Calculated properties

According to DFT-r2SCAN, NaGeSbO5 (C2/c) has an electronic dielectric permittivity ε_el (r2SCAN meta-GGA) of 3.29.

According to DFT-r2SCAN, LiLuO2 (I4_1/amd) has an electronic dielectric permittivity ε_el (r2SCAN meta-GGA) of 3.65.

According to DFT-r2SCAN, ilmenite-type ZnGeO3 (R-3) has an electronic dielectric permittivity ε_el (r2SCAN meta-GGA) of 4.00.

According to DFT-r2SCAN, Tl2CaSe2 (R-3m) has an electronic dielectric permittivity ε_el (r2SCAN meta-GGA) of 7.55.

According to DFT-r2SCAN, Sr2GaNbO6 (R-3m) has an electronic dielectric permittivity ε_el (r2SCAN meta-GGA) of 4.49.

According to DFT-r2SCAN, NaPH2S4 (Fdd2) has an electronic dielectric permittivity ε_el (r2SCAN meta-GGA) of 3.98.

According to DFT-r2SCAN, LiSnP (R3m) has an electronic dielectric permittivity ε_el (r2SCAN meta-GGA) of 9.33.

At the DFT-r2SCAN level, PSCl (Ama2) shows an electronic dielectric permittivity ε_el (r2SCAN meta-GGA) of 3.89.

According to DFT-r2SCAN, LuBr3 (R-3) has an electronic dielectric permittivity ε_el (r2SCAN meta-GGA) of 3.47.

According to DFT-r2SCAN, Te2O5 (P21) has an electronic dielectric permittivity ε_el (r2SCAN meta-GGA) of 4.27.

At the DFT-r2SCAN level, Cd2ZnGe3O9 (P-3) shows an electronic dielectric permittivity ε_el (r2SCAN meta-GGA) of 4.15.

According to DFT-r2SCAN, NaTl2AlF6 (Fm-3m) has an electronic dielectric permittivity ε_el (r2SCAN meta-GGA) of 2.89.

According to DFT-r2SCAN, sulfur(IV) oxide (Aea2) has an electronic dielectric permittivity ε_el (r2SCAN meta-GGA) of 2.48.

At the DFT-r2SCAN level, thorium nitride chloride (P4/nmm) shows an electronic dielectric permittivity ε_el (r2SCAN meta-GGA) of 5.45.

According to DFT-r2SCAN, Mg2TiO4 (Imma) has an electronic dielectric permittivity ε_el (r2SCAN meta-GGA) of 3.56.

At the DFT-r2SCAN level, HgICl (I2_12_12_1) shows an electronic dielectric permittivity ε_el (r2SCAN meta-GGA) of 4.44.

According to DFT-r2SCAN, Rb2MgBr4 (I4/mmm) has an electronic dielectric permittivity ε_el (r2SCAN meta-GGA) of 2.78.

According to DFT-r2SCAN, titanium nitride fluoride (Pbcm) has an electronic dielectric permittivity ε_el (r2SCAN meta-GGA) of 8.24.

At the DFT-r2SCAN level, KMgSb (P4/nmm) shows an electronic dielectric permittivity ε_el (r2SCAN meta-GGA) of 6.56.

According to DFT-r2SCAN, cubic perovskite cesium tin tribromide has an electronic dielectric permittivity ε_el (r2SCAN meta-GGA) of 6.82.

According to DFT-r2SCAN, CaBe2P2 (P-3m1) has an electronic dielectric permittivity ε_el (r2SCAN meta-GGA) of 8.60.

According to DFT-r2SCAN, cation-ordered rock-salt trilithium niobate has an electronic dielectric permittivity ε_el (r2SCAN meta-GGA) of 3.70.

According to DFT-r2SCAN, geikielite (MgTiO3) (R-3) has an electronic dielectric permittivity ε_el (r2SCAN meta-GGA) of 4.38.

At the DFT-r2SCAN level, Ba2HgTeO6 (I4/m) shows an electronic dielectric permittivity ε_el (r2SCAN meta-GGA) of 4.85.